## 2H-MoTe2, interstitial carbon atom
DD-RSH-CAM results
minimum C–Mo interatomic distance in charge state +2: 2.01 Å